Computed values

1. LiBeAs (space group P-6m2): DFT-PBEsol average DOS within approximately ±0.2 eV of the Fermi level 0.259 states/eV per atom, mean magnitude of the group velocity on the Fermi surface 9.136 10⁵ m/s
2. Nb3Mo5 (space group P-4m2): r²SCAN+SOC average DOS within approximately ±0.2 eV of the Fermi level 0.523 states/eV per atom
3. Ta3ZrVN5 (space group P3m1): DFT-PBEsol average DOS within approximately ±0.2 eV of the Fermi level 0.235 states/eV per atom, Voigt–Reuss–Hill shear modulus 222.3 GPa, isotropic Young's modulus in the Voigt–Reuss–Hill (VRH) scheme 543.3 GPa, second-order elastic constant C11 603.0 GPa, second-order elastic constant C12 191.0 GPa, second-order elastic constant C13 136.6 GPa
4. ZrAuCd2 (space group P4/mmm), with the lattice vectors of ZrAuIn2: OFR2 average DOS within approximately ±0.2 eV of the Fermi level 0.951 states/eV per atom, mean magnitude of the group velocity on the Fermi surface 4.041 10⁵ m/s
5. Ta3Nb2Zn (space group P4/mmm): DFT-PBEsol average DOS within approximately ±0.2 eV of the Fermi level 0.937 states/eV per atom, Voigt–Reuss–Hill shear modulus 58.60 GPa, isotropic Young's modulus in the Voigt–Reuss–Hill (VRH) scheme 159.1 GPa, second-order elastic constant C11 249.7 GPa, second-order elastic constant C12 175.6 GPa, second-order elastic constant C13 138.8 GPa
6. Nb2Cu (space group P21/m): optB86b-vdW average DOS within approximately ±0.2 eV of the Fermi level 0.816 states/eV per atom
7. Ti2MoC (space group C2/m): revTPSS average DOS within approximately ±0.2 eV of the Fermi level 0.714 states/eV per atom, mean magnitude of the group velocity on the Fermi surface 3.159 10⁵ m/s
8. WHfO4 (space group Imm2): SCAN+rVV10 average DOS within approximately ±0.2 eV of the Fermi level 0.443 states/eV per atom
9. CaLiBi (space group I4/mmm): optB86b-vdW average DOS within approximately ±0.2 eV of the Fermi level 0.290 states/eV per atom
10. Mg3PtGa3Ge2 (space group P-62m): LDA (VWN) average DOS within approximately ±0.2 eV of the Fermi level 0.179 states/eV per atom
11. RuCu3Al4 (space group P4/mmm): OFR2 average DOS within approximately ±0.2 eV of the Fermi level 0.253 states/eV per atom
12. Ba2ScSnO6 (space group Fm-3m): HISS average DOS within approximately ±0.2 eV of the Fermi level 0.660 states/eV per atom
13. TiRhAl2 (space group P4/mmm), on the lattice of TiAgAl2: MS2 average DOS within approximately ±0.2 eV of the Fermi level 0.626 states/eV per atom, mean magnitude of the group velocity on the Fermi surface 3.867 10⁵ m/s
14. TiSSe (space group P63mc): r²SCAN+D3(BJ) average DOS within approximately ±0.2 eV of the Fermi level 0.222 states/eV per atom
15. La2Y2Pt2O (space group I4/mmm): DFT (LDA) (remark: doubtful: the average over energy may be far from the value at the Fermi level itself, and can even change the other way) average DOS within approximately ±0.2 eV of the Fermi level 0.736 states/eV per atom
16. ZrC2 (space group P6/mmm): rSCAN average DOS within approximately ±0.2 eV of the Fermi level 0.293 states/eV per atom, mean magnitude of the group velocity on the Fermi surface 8.633 10⁵ m/s